Computed values

We ran r2SCAN+rVV10 with HSE06 band edges on the tantalum(111)/Ga4GeO8(20-1) interface (remark: this method failed a lab check: a barrier's change between two metals on one substrate) and found that its n-type SBH is 0.169 eV and its p-type SBH is 4.08 eV.